Computed values

formula & space group & method & softest optical mode frequency at q = 0 (negative if unstable) [cm-1] \\
\hline
NbSe2F & Amm2 & SevenNet-0 (machine-learned potential) & -48.74 \\